Simulation summary

With r2SCAN on HSE06 geometries, we obtain for B on C's site next to Cl on C's site in 4H-SiC (P63mc) (4H polytype, charge +1, spin 1/2, on the hexagonal site of C and the quasi-cubic site of C, about Cs symmetry) a net unpaired spin on all boron atoms combined of 0.00 electrons, a net unpaired spin on all carbon atoms combined of 0.30 electrons, a net unpaired spin on all chlorine atoms combined of 0.01 electrons and a net unpaired spin on all silicon atoms combined of 0.69 electrons.
Calculations on H_i–B_In in InP (indium phosphide) (0 charge state, S = 1/2, near-C3v symmetry) with DD-PBE0 on HSE06 geometries (remark: this charge is never the stable one) yield a net unpaired spin on all boron atoms combined of 0.13 electrons, a net unpaired spin on all hydrogen atoms combined of 0.12 electrons, a net unpaired spin on all indium atoms combined of 0.09 electrons and a net unpaired spin on all phosphorus atoms combined of 0.66 electrons.
With HSE06, we obtain for Hf_Si–B_Si in β-silicon nitride (spin-1/2 center with charge 0, near-Cs symmetry) a net unpaired spin on all boron atoms combined of -0.01 electrons, a net unpaired spin on all hafnium atoms combined of -0.01 electrons, a net unpaired spin on all nitrogen atoms combined of 1.01 electrons and a net unpaired spin on all silicon atoms combined of 0.01 electrons.
Calculations on H_i–C_B in cubic boron nitride (+1 charge state, S = 1/2, near-C3v symmetry) with r2SCAN on HSE06 geometries yield a net unpaired spin on all boron atoms combined of 0.11 electrons, a net unpaired spin on all carbon atoms combined of 0.46 electrons, a net unpaired spin on all hydrogen atoms combined of 0.11 electrons and a net unpaired spin on all nitrogen atoms combined of 0.32 electrons.
Calculations on B on Ga's site next to Sc on Ga's site in wurtzite GaN (P63mc) (charge +1, spin 1/2, about Cs symmetry) with HSE06 yield a net unpaired spin on all boron atoms combined of 0.00 electrons, a net unpaired spin on all gallium atoms combined of -0.01 electrons, a net unpaired spin on all nitrogen atoms combined of 1.02 electrons and a net unpaired spin on all scandium atoms combined of 0.00 electrons.